First-principles data

formula & system & method & remark & result \\
\hline
Cu substituting for Si at the Σ11 (113)[1-10] symmetric tilt grain boundary in fluorite CoSi2 & one solute atom per 0.94 nm² & RPBE & not checked against measurements; the fracture surfaces are metastable & Rice-Wang change in the work of separation per solute atom (negative if embrittling) (solute at its most stable site on either fracture surface) -0.28 eV \\
gaseous AlH(OH) & name: hydrido(hydroxo)aluminium & ωB97X-D3(BJ) & - & Al-H distance (center to ligand) 1.600 Å; Al-O distance 1.705 Å; H-Al-O angle 114 degrees \\